| crystal | space group | method | remark | net moment [μB per atom] |
|---|---|---|---|---|
| PrCuGe₃ (praseodymium copper germanide) | Cmmm | r2SCAN | 4f moments left out | 0.00 |